Simulation summary

| Crystal | Symmetry | System | Functional | Remark | Result |
|---|---|---|---|---|---|
| W2S3 | P21/m | +1% biaxial strain in the (001) plane, other dimensions held | GFN1-xTB (tight binding) | - | density of electronic states g(E) within roughly 0.2 eV on either side of the Fermi level 0.249 states/eV per atom; strain energy 2.228 meV atom⁻¹; average of the two in-plane principal stresses (tension taken as positive) 2.159 GPa |
| AsSeF | P63mc | - | DFT (PBEsol) | - | lowest q = 0 optical phonon frequency ν_opt (minus sign if imaginary) 16.68 cm-1; average ε∞ 8.536; zero-frequency electronic refractive index (directional average) 2.922 |
| C4H10S | P1 | - | optB88-vdW | - | average electron effective mass 1.04 m0 |
| Ni2Ru3Mo | Amm2 | - | r2SCAN+rVV10 | - | V/N 12.8 A^3/atom |
| MnCoCdSi | P4mm | +2.4% biaxial strain in the (100) plane | DFT (PBEsol) | - | density of electronic states g(E) within roughly 0.2 eV on either side of the Fermi level 0.415 states/eV per atom; mean magnitude of the group velocity on the Fermi surface 4.030 10⁵ m/s; spin polarisation in the vicinity of the Fermi level -5.10 %; highest spin magnetic moment among all atomic sites 2.536 Bohr magnetons; strain energy 12.80 meV atom⁻¹; average of the two in-plane principal stresses (tension taken as positive) 6.378 GPa |
| Sn2Co2Ba | I4/mmm | keeping the BaCo2Ge2 lattice | DFT (PBEsol) | - | average distance from each atom to its closest neighbor 2.575 Å; avg. NN distance at the Sn site (4 neighbors) 2.409 Å |
| NiPS3 | C2/m | ε = +3% along [100], all other strain components zero | r2SCAN+rVV10 | - | average electron effective mass 1.83 m0 |
| C6H8N10O10 | P-1 | +1.6% biaxial strain in the (010) plane, other dimensions held | HSE06+D3 | - | average distance from each atom to its closest neighbor 1.203 Å; minimum first-shell coordination distance d_min of H 1.022 Å; longest center-to-vertex distance in the H coordination polyhedron 1.028 Å |
| FeMn2Nb | P4/mmm | keeping the NbRu2Fe lattice | rVV10 | - | magnetization M 1.27 μB/atom |
| TaHfS2Se2 | P-3m1 | - | r2SCAN+rVV10 | - | lowest q = 0 optical phonon frequency ν_opt (minus sign if imaginary) 23.60 cm-1 |
| WAu2Se | R-3m | - | RPA@r2SCAN | doubtful: it includes the strain energy of another functional's geometry | formation energy from the elements 0.86 eV atom⁻¹ |
| ZnBa2F6 | I4/mmm | - | DFT-LDA | - | V/N 14.1 A^3/atom |